{"compound": "Ti4NiAg", "space_group": "P4/mmm", "method": "HSE06", "near-Fermi-level density of states (DOS, window half-width ≈ 0.2 eV) [states/eV per atom]": 0.506, "VRH shear modulus G [GPa]": 57.49, "VRH-averaged elastic modulus E [GPa]": 150.9, "elastic tensor component C11 [GPa]": 236.4, "elastic tensor component C12 [GPa]": 65.59, "elastic tensor component C13 [GPa]": 110.5}
{"compound": "WHf2Se3Te3", "space_group": "Cm", "system": "at 4 GPa", "method": "HSE06", "near-Fermi-level density of states (DOS, window half-width ≈ 0.2 eV) [states/eV per atom]": 0.345}
{"compound": "Nb4Ru2CoCu", "space_group": "Amm2", "method": "PBEsol", "near-Fermi-level density of states (DOS, window half-width ≈ 0.2 eV) [states/eV per atom]": 0.769}
{"compound": "Zr3Pt2Si4", "space_group": "C2/m", "system": "+0.75% biaxial strain parallel to (010)", "method": "LDA", "near-Fermi-level density of states (DOS, window half-width ≈ 0.2 eV) [states/eV per atom]": 0.303}
{"compound": "Y3C2", "space_group": "R-3m", "system": "-0.8% biaxial strain parallel to (11-20)", "method": "r2SCAN", "near-Fermi-level density of states (DOS, window half-width ≈ 0.2 eV) [states/eV per atom]": 0.274}
{"compound": "Pd5Cu3", "space_group": "P4/mmm", "system": "shear strain of +1.5% between the [100] and [001] directions", "method": "r2SCAN+SOC", "near-Fermi-level density of states (DOS, window half-width ≈ 0.2 eV) [states/eV per atom]": 0.916}
{"compound": "PtAg6", "space_group": "R-3m", "system": "under an applied pressure of 10 GPa", "method": "MS2", "near-Fermi-level density of states (DOS, window half-width ≈ 0.2 eV) [states/eV per atom]": 0.268}
{"compound": "Hf2Nb2WC5", "space_group": "R3m", "method": "r2SCAN", "near-Fermi-level density of states (DOS, window half-width ≈ 0.2 eV) [states/eV per atom]": 0.256}
{"compound": "In4SeS", "space_group": "Amm2", "method": "r2SCAN", "near-Fermi-level density of states (DOS, window half-width ≈ 0.2 eV) [states/eV per atom]": 0.212}
{"compound": "Sc5SiSeS3", "space_group": "Cm", "method": "r2SCAN", "near-Fermi-level density of states (DOS, window half-width ≈ 0.2 eV) [states/eV per atom]": 0.437}
{"compound": "Co2ZrSi2", "space_group": "I4/mmm", "method": "WC", "near-Fermi-level density of states (DOS, window half-width ≈ 0.2 eV) [states/eV per atom]": 0.524}
{"compound": "K3MoTe4", "space_group": "I-43m", "method": "WC", "near-Fermi-level density of states (DOS, window half-width ≈ 0.2 eV) [states/eV per atom]": 0.491, "spin polarization around the Fermi energy [%]": 78.41, "largest local magnetic moment (spin contribution) [Bohr magnetons]": 0.739}
{"compound": "CrPt4Pd3", "space_group": "I4/mmm", "method": "PBEsol", "near-Fermi-level density of states (DOS, window half-width ≈ 0.2 eV) [states/eV per atom]": 1.414, "spin polarization around the Fermi energy [%]": 27.84, "largest local magnetic moment (spin contribution) [Bohr magnetons]": 2.428}
{"compound": "La2Co", "space_group": "R-3m", "method": "LDA", "near-Fermi-level density of states (DOS, window half-width ≈ 0.2 eV) [states/eV per atom]": 1.012, "average v_F [10⁵ m/s]": 3.797}
{"compound": "CrIr2", "space_group": "Cmcm", "method": "LDA (VWN)", "near-Fermi-level density of states (DOS, window half-width ≈ 0.2 eV) [states/eV per atom]": 0.715}
{"compound": "Ni3Si4", "space_group": "C2/m", "method": "LDA", "near-Fermi-level density of states (DOS, window half-width ≈ 0.2 eV) [states/eV per atom]": 0.332}
{"compound": "Sn3S5Te", "space_group": "P3m1", "method": "HSE06+D3(BJ)", "near-Fermi-level density of states (DOS, window half-width ≈ 0.2 eV) [states/eV per atom]": 0.103}
{"compound": "ZrGaMg2", "space_group": "I4/mmm", "method": "vdW-DF2", "near-Fermi-level density of states (DOS, window half-width ≈ 0.2 eV) [states/eV per atom]": 0.980, "average v_F [10⁵ m/s]": 3.245}
{"compound": "CoCu2Pt2Pd4", "space_group": "Imm2", "method": "r2SCAN", "near-Fermi-level density of states (DOS, window half-width ≈ 0.2 eV) [states/eV per atom]": 0.704, "spin polarization around the Fermi energy [%]": -27.00, "largest local magnetic moment (spin contribution) [Bohr magnetons]": 2.211}
{"compound": "Ni4CoAl5", "space_group": "P4/mmm", "method": "HSE06", "remark": "doubtful", "near-Fermi-level density of states (DOS, window half-width ≈ 0.2 eV) [states/eV per atom]": 0.238}
{"compound": "Cu5Al4", "space_group": "I4/mmm", "method": "rSCAN", "near-Fermi-level density of states (DOS, window half-width ≈ 0.2 eV) [states/eV per atom]": 0.302}
{"compound": "Hf4CN", "space_group": "I-4m2", "method": "PBEsol", "near-Fermi-level density of states (DOS, window half-width ≈ 0.2 eV) [states/eV per atom]": 0.399}
{"compound": "ReFeGe", "space_group": "P63/mmc", "method": "LDA", "near-Fermi-level density of states (DOS, window half-width ≈ 0.2 eV) [states/eV per atom]": 1.345, "spin polarization around the Fermi energy [%]": -7.90, "largest local magnetic moment (spin contribution) [Bohr magnetons]": 1.432}
{"compound": "RbAg3Cl6", "space_group": "Cmmm", "method": "OFR2", "near-Fermi-level density of states (DOS, window half-width ≈ 0.2 eV) [states/eV per atom]": 0.387}